Simulation summary

According to CCSD(T)//ωB97X-D3(BJ), the gas-phase ligand exchange CuI + Al(CH3)2Cl → CuCl + Al(CH3)2I (remark: not checked against measurements) has an enthalpy of reaction at 298 K of 53.2 kJ/mol.
At the TASK level, a silicon dangling bond back-bonded to three N atoms with an Br atom added, near the interface of SiO2 on Si3N4 (6.8 Å into the amorphous Si3N4 from interface 1) (remark: one site in one model; the glass itself may hold the carrier; a lower structure may be missing; the passivant doesn't stay bonded at the defect; the defect moves or rebonds away from this site; a nearby site is lower; a lower state of another sort isn't counted; its rebonding leaves an atom further out short of a bond; the same calculation in HSE06 missed its lab check) shows a thermodynamic charge-state transition energy (+2/0) measured from the valence band top of amorphous Si3N4 of 0.24 eV.
According to HSE06, a nearest-neighbor Al_Mg–Ti_Mg pair in magnesium oxide (charge +1, spin 1, about C2v symmetry, nucleus: Al with 6 O at 1.95 to 1.97 Å, part of the defect, 3.0 Å from the atom with the most spin) (remark: the isotropic part lacks core polarization) has a smallest-magnitude principal component of A(²⁷Al) of 10.4 MHz, an intermediate-magnitude principal component of A(²⁷Al) of 10.5 MHz and a largest-magnitude principal value of the ²⁷Al hyperfine tensor of 12.4 MHz.
At the r²SCAN ΔSCF on HSE06 geometries level, an As atom (bonded to 1 Ga at 2.42 Å, 1 Al at 2.57 Å and 1 In at 2.69 Å; 4.2 Å from the defect's centre; 0.6 Å into the In0.5Ga0.5As from the interface) at an As dangling bond (backed by one As, one Ga and one In) with O in place of the As (charge -2; 1.6 Å into the In0.5Ga0.5As from the interface) in a stack of Al2O3 on In0.5Ga0.5As(001) (As-term.) (remark: atoms' shifts narrowly missed their lab check; one small model of the interface; the alloy is an ordered stand-in; includes a wider rearrangement of the stack) shows a ΔEB(As 3d) relative to the same atom in the defect-free system of -1.11 eV.
According to r²SCAN+rVV10//rev-vdW-DF2, the reaction HfHCpCl2* → HfCpCl2* + H* on Hf/N-terminated HfN(100) (remark: the same calculation in rev-vdW-DF2 missed its lab check) has an Ea from the adsorbed reactant of 1.06 eV.
According to LDA + Kubo-Greenwood on PBEsol geometries, Nb randomly substituted for Al in cubic nickel monoaluminide in Pm-3m, No. 221 (2.8 per 100 lattice sites, or 6% of the Al sites, begun with parallel moments, atoms at rest, averaged over directions, two spin channels in parallel) (remark: spin mixing could raise it) has a ρ0 of 38.9 uOhm cm and a specific residual resistivity of the defects ρ0/c of 14 μΩ cm per % of sites.
At the B3LYP-D4/C-PCM level, the first intermediate in the aqueous cleavage of the Si-O bond of Si(OH)2-O in the ring Si(OH)2O(SiH2O)4 (a cluster model of SiO2) by two HF (3 further explicit waters, etchant at 1 mol/L, its parts already together, associative path; at this point: adduct) shows a r(Si–O_leaving) of 1.773 Å, an interatomic distance between Si and F in the new bond of 1.735 Å and an angle between the newly bound group and the leaving group at the reaction center of 178 °.
At the r²SCAN on r²SCAN+rVV10 geometries level, a C atom (in CH4Al; bonded to 3 H and Al) of the adsorbed product of the step O-AlMe(OiPr)* → O-AlHMe* + Me2C=O (earlier: AlMe2(OiPr) monomer binds at O-H and loses Me as CH4) on α-cristobalite SiO2(101) surface with 4.9 single silanol groups per nm² (coverage 0.61 per nm²) (remark: the product may have lower forms) shows a ground-state partial charge on C from Bader analysis of -0.71 e, a Bader charge of C with the core hole (hole charge included) of -1.37 e and a ΔN_Bader of the adsorbate (core-hole state minus ground state, overestimates charge transfer) of 0.10.
According to HSE06, La on Zr's site next to N on O's site in monoclinic ZrO2 in P21/c (charge +1, spin 1/2, on the O site with 3 Zr at a mean 2.09 Å, about C1 symmetry, nucleus: N with 1 O at 1.38 Å, 2 Zr at 2.18 to 2.31 Å and 1 La at 2.94 Å, part of the defect and with the most spin) has a ¹⁴N isotropic hyperfine coupling constant of 31.5 MHz, a ¹⁴N anisotropic hyperfine constant b (A∥ = a + 2b) of 39.7 MHz, a ¹⁴N nuclear quadrupole coupling constant of -6.66 MHz, an EFG asymmetry parameter η of 0.53, an integrated spin magnetization in the atom's Voronoi volume of 0.774 electrons and a local s-channel spin population (PAW-sphere projection) of 0.021 electrons.
According to PBEsol + harmonic transition-state theory on rescaled r²SCAN geometries and vibrations, interstitial nitrogen diffusion in tetragonal tungsten disilicide in I4/mmm, No. 139 (in the slowest direction, along [001]) (remark: not checked against measurements) has a common logarithm of the diffusion constant in m² s⁻¹ at 100 °C of -27.5, a common logarithm of the diffusion constant in m² s⁻¹ at 400 °C of -17.4, a common logarithm of the diffusion constant in m² s⁻¹ at 800 °C of -12.6, an effective activation energy of diffusivity, −kB d(ln D)/d(1/T), at 400 °C of 1.69 eV and a common logarithm of the diffusion frequency factor D₀ in m²/s at 400 °C of -4.7.
According to r²SCAN, (10-10) cleavage of hexagonal cadmium in P6_3/mmc, No. 194 (cut between atomic planes 1.71 Å apart) has a tensile stress across the cleavage plane when rigidly opened by 1.05 Å of 6.52 GPa, a tensile stress across the cleavage plane when rigidly opened by 1.4 Å of 4.43 GPa, a tensile stress across the cleavage plane when rigidly opened by 1.9 Å of 2.56 GPa, a tensile stress across the cleavage plane when rigidly opened by 2.6 Å of 1.23 GPa and a tensile stress across the cleavage plane when rigidly opened by 3.6 Å of 0.38 GPa.
At the r²SCAN level, GaAs (F-43m) with a substitutional lead concentration of 1.4×10²¹ cm⁻³ (6.25% of the gallium sublattice) (periodic array of neutral dopants, at the undoped r2SCAN lattice, no spin-orbit coupling) (remark: not checked against measurements) shows a calculated undoped host band gap of 0.925 eV.